Simulation summary

| formula | space group | case | method | remark | surface energy [J/m2] |
|---|---|---|---|---|---|
| BaMg2Ag2Ga2 intermetallic | R-3m | (10-11) slab, 11.6 Å thick layer | r2SCAN | - | 0.97 |
| SnGe8C (11-20) | R3m | 5.9 Å thick layer | r2SCAN | - | 0.67 |
| Mg6IrPd2 intermetallic | P-3m1 | (0001) slab, 8.5 Å thick layer | optB86b-vdW | doubtful: it includes the strain energy of another functional's geometry | 1.09 |
| Zr2ZnIn intermetallic | I4/mmm | (100) slab, 6.5 Å thick layer | BEEF-vdW | doubtful: it includes the strain energy of another functional's geometry | 1.44 |